amorphous InGaZnO4 of low density (5.24 g/cm³), O atom (bonded to 2 In and 2 Ga at 1.86 to 2.42 Å), defect-free, quenched sample 2; r²SCAN (remark: such values missed their lab check; a learned potential made the glass; the sign means little, as η is near 1); ¹⁷O QCC (C_Q) 2.66 MHz; asymmetry ηQ of the quadrupole coupling tensor 1